Simulation summary

When Ba8As4Br3Cl in R-3m is calculated with r²SCAN+rVV10, the average Bader volume of Ba is 30.3 Å³, the average Bader volume of As is 47.1 Å³, the average Bader volume of Br is 43.6 Å³ and the average Bader volume of Cl is 39.2 Å³.